Simulation summary

LAK on r²SCAN geometries gives a Ga atom (bonded to 4 O; 3.88 Å from the defect) at an O vacancy holding one H (charge +1; as H on metal; the missing O was bonded to 3 Ga and 1 Zn; nearest metals Ga at 1.7 Å, Ga at 2.1 Å, Ga at 2.3 Å, Zn at 2.8 Å and Ga at 3.5 Å) in Ga-Zn-O in the amorphous phase (Ga:Zn at. ratio 5:1) (remark: such values missed their lab check; a learned potential made the glass) a C_Q(⁷¹Ga) of 21.2 MHz. LAK on r²SCAN geometries predicts that a Ga atom (bonded to 5 O; 3.79 Å from the defect) at interstitial H (charge -1; as a hydroxyl; nearest metals Ga at 2.6 Å, Ga at 2.6 Å, Ga at 2.8 Å, Ga at 2.8 Å and In at 3.0 Å) in In-Ga-O in the amorphous phase (In:Ga at. ratio 1:5) (remark: such values missed their lab check; a learned potential made the glass; the structure isn't a minimum in HSE06; metals trap two of the electrons, and in HSE06 such forms are almost never as stable as charge +1; includes a lasting rearrangement of the glass) has a C_Q(⁷¹Ga) of 27.0 MHz. r2SCAN meta-GGA gives a Ga atom (bonded to 4 O; to 5 O without the defect; 2.29 Å from the defect) at an O vacancy (charge +2; the missing O was bonded to 1 In and 3 Ga; nearest metals Ga at 2.2 Å, Ga at 2.3 Å, Ga at 2.3 Å, In at 2.7 Å and Ga at 3.0 Å) in In-Ga-O in the amorphous phase (In:Ga at. ratio 1:1) (remark: such values missed their lab check; a learned potential made the glass) a C_Q(⁷¹Ga) of 32.6 MHz and an EFG asymmetry parameter η of 0.24. r2SCAN meta-GGA predicts that a Ga atom (bonded to 4 O; 3.42 Å from the defect) at an O vacancy with one H 2.5 Å away (charge -1; as H on metal; the missing O was bonded to 1 In and 2 Zn; the metals nearest to the vacant site are Zn at 1.2 Å, In at 1.9 Å, Zn at 2.8 Å, Ga at 3.1 Å and Ga at 3.4 Å) in low-density non-crystalline InGaZnO4 (mass density 5.24 g/cm³) (remark: such values missed their lab check; a learned potential made the glass; metals trap two of the electrons, and in HSE06 such forms are almost never as stable as charge +1) has a C_Q(⁷¹Ga) of -12.7 MHz and an EFG asymmetry parameter η of 0.17.